| formula | space group | case | functional | remark | result |
|---|---|---|---|---|---|
| rhodium | Fm-3m, No. 225 | substrate-free layer, 1.1 nm thick, parallel to the (111) plane, 5-atomic-layer slab, ordered H adsorption on the top side at a coverage of 8 × 10¹⁴ atoms/cm², conduction along [10-1] at 300 K | DFT-r2SCAN | not checked against measurements; magnetic here, unlike the bulk, perhaps spuriously; functionals differ widely on its moments | ballistic conductance per width 23.4 G₀/nm; ballistic conductance per cross-sectional area 1.65 ×10¹⁵ S/m²; ratio to the bulk's ballistic conductance per area 0.713; ratio to the bulk's conductivity (at the same constant relaxation time) 0.537; share of the ballistic conductance in the majority spin channel 50 %; ratio to the clean film's ballistic conductance (along the same crystal direction) 0.931 |
| platinum | Fm-3m, No. 225 | substrate-free layer, 1.81 nm thick, parallel to the (111) plane, [1-21] transport, 8 ML slab, 300 K | DFT-PBEsol | not checked against measurements | ballistic conductance per width (Fermi level shifted by -0.2 eV) 42.0 G₀/nm; ballistic conductance per width (Fermi level shifted by -0.1 eV) 44.7 G₀/nm; ballistic conductance per width (Fermi level shifted by +0.1 eV) 36.3 G₀/nm; ballistic conductance per width (Fermi level shifted by +0.2 eV) 30.0 G₀/nm |
| copper | Fm-3m, No. 225 | substrate-free layer, 0.72 nm thick, parallel to the (100) plane, 4-atomic-layer slab, ordered Cl adsorption on the top side at a coverage of 7.8 × 10¹⁴ atoms/cm², conduction along [001] at 300 K | DFT-r2SCAN | not checked against measurements | ballistic conductance per width 6.91 G₀/nm; ballistic conductance per cross-sectional area 0.749 ×10¹⁵ S/m²; ratio to the bulk's ballistic conductance per area 0.676; ratio to the bulk's conductivity (at the same constant relaxation time) 0.460; ratio to the clean film's ballistic conductance (along the same crystal direction) 0.667 |
| aluminum | Fm-3m, No. 225 | substrate-free layer, 0.69 nm thick, parallel to the (111) plane, 3-atomic-layer slab, ordered F adsorption on the top side at a coverage of 7.3 × 10¹⁴ atoms/cm², conduction along [10-1] at 300 K | DFT-r2SCAN | not checked against measurements; partly reconstructed from the ideal cut | ballistic conductance per width (Fermi level shifted by -0.2 eV) 12.8 G₀/nm; ballistic conductance per width (Fermi level shifted by -0.1 eV) 12.9 G₀/nm; ballistic conductance per width (Fermi level shifted by +0.1 eV) 13.6 G₀/nm; ballistic conductance per width (Fermi level shifted by +0.2 eV) 13.6 G₀/nm |
| cobalt disilicide | Fm-3m, No. 225 | substrate-free layer, 0.61 nm thick, parallel to the (111) plane, conduction along [10-1] at 300 K, slab of 6 atomic layers cleaved to leave Si 0.77 Å above the underlying Co plane on each face, ordered array of 8.2 Cl adatoms per nm² on the upper face | DFT-r2SCAN | not checked against measurements | ballistic conductance per width (Fermi level shifted by -0.2 eV) 5.20 G₀/nm; ballistic conductance per width (Fermi level shifted by -0.1 eV) 4.69 G₀/nm; ballistic conductance per width (Fermi level shifted by +0.1 eV) 3.44 G₀/nm; ballistic conductance per width (Fermi level shifted by +0.2 eV) 3.26 G₀/nm |
| niobium phosphide | I4_1md, No. 109 | substrate-free layer, 1.17 nm thick, parallel to the (100) plane, [010] transport, 7 ML slab, 300 K | RPBE on rescaled r2SCAN geometries | not checked against measurements; functionals differ widely on its moments | ballistic conductance per width 3.58 G₀/nm; ballistic conductance per cross-sectional area 0.235 ×10¹⁵ S/m²; ratio to the bulk's ballistic conductance per area 3.79; ratio to the bulk's conductivity (at the same constant relaxation time) 1.78; share of the ballistic conductance in the majority spin channel 60 % |
| nickel monoaluminide | Pm-3m, No. 221 | substrate-free layer, 1.82 nm thick, parallel to the (110) plane, 9-atomic-layer slab, ordered N adsorption on the top side at a coverage of 8.6 × 10¹⁴ atoms/cm², conduction along [001] at 300 K | DFT-r2SCAN | not checked against measurements; the adsorbed layer is unstable against desorbing as molecules | ballistic conductance per width 18.1 G₀/nm; ballistic conductance per cross-sectional area 0.772 ×10¹⁵ S/m²; ratio to the bulk's ballistic conductance per area 0.782; ratio to the bulk's conductivity (at the same constant relaxation time) 0.571; ratio to the clean film's ballistic conductance (along the same crystal direction) 0.791 |
| iridium | Fm-3m, No. 225 | substrate-free layer, 0.77 nm thick, parallel to the (100) plane, 4-atomic-layer slab, ordered N adsorption on the top side at a coverage of 6.7 × 10¹⁴ atoms/cm², conduction along [011] at 300 K | PBEsol + non-self-consistent spin-orbit coupling on rescaled r2SCAN geometries | not checked against measurements | ballistic conductance per width 11.6 G₀/nm; ballistic conductance per cross-sectional area 1.17 ×10¹⁵ S/m²; ratio to the bulk's ballistic conductance per area 0.603; ratio to the bulk's conductivity (at the same constant relaxation time) 0.353; ratio to the clean film's ballistic conductance (along the same crystal direction) 0.627 |
| ruthenium aluminide | Pm-3m, No. 221 | substrate-free layer, 1.9 nm thick, parallel to the (110) plane, 9-atomic-layer slab, ordered O adsorption on the top side at a coverage of 7.9 × 10¹⁴ atoms/cm², conduction along [1-10] at 300 K | PBEsol on rescaled r2SCAN geometries | not checked against measurements; functionals differ widely on its moments | ballistic conductance per width (Fermi level shifted by -0.2 eV) 21.4 G₀/nm; ballistic conductance per width (Fermi level shifted by -0.1 eV) 20.8 G₀/nm; ballistic conductance per width (Fermi level shifted by +0.1 eV) 18.4 G₀/nm; ballistic conductance per width (Fermi level shifted by +0.2 eV) 16.6 G₀/nm |
| Mo | Im-3m | free-standing 2.37 nm thick (100) film, 15 atomic layers, 300 K, current along [001] | DFT-r2SCAN | not checked against measurements | ballistic conductance per width 24.4 G₀/nm; ballistic conductance per cross-sectional area 0.798 ×10¹⁵ S/m²; ratio to the bulk's ballistic conductance per area 0.648; ratio to the bulk's conductivity (at the same constant relaxation time) 0.410 |
| scandium trialuminide | Pm-3m, No. 221 | substrate-free layer, 0.71 nm thick, parallel to the (111) plane, 3-atomic-layer slab, ordered F adsorption on the top side at a coverage of 3.5 × 10¹⁴ atoms/cm², conduction along [1-21] at 300 K | PBEsol on rescaled r2SCAN geometries | not checked against measurements | ballistic conductance per width (Fermi level shifted by -0.2 eV) 3.35 G₀/nm; ballistic conductance per width (Fermi level shifted by -0.1 eV) 2.63 G₀/nm; ballistic conductance per width (Fermi level shifted by +0.1 eV) 3.52 G₀/nm; ballistic conductance per width (Fermi level shifted by +0.2 eV) 3.68 G₀/nm |
| tungsten disilicide | I4/mmm, No. 139 | substrate-free layer, 1.78 nm thick, parallel to the (101) plane, 18-atomic-layer slab, both surfaces Si-terminated, unrelaxed spacing of 0.99 Å to the subsurface W layer, T = 300 K, transport along [1-1-1] | PBEsol on rescaled r2SCAN geometries | not checked against measurements | ballistic conductance per width 7.93 G₀/nm; ballistic conductance per cross-sectional area 0.345 ×10¹⁵ S/m²; ratio to the bulk's ballistic conductance per area 2.06; ratio to the bulk's conductivity (at the same constant relaxation time) 0.874 |